Simulation summary

Crystal & Space group & Functional & Volume [Å³ per atom] \\
\hline
InGa$_{2}$AlAs$_{4}$ & I$\bar{4}$2m & HSE06 hybrid DFT & 24.2 \\